According to DFT-r2SCAN, Y2SiH (Cmcm) has a magnetic moment of 0.19 μB/atom.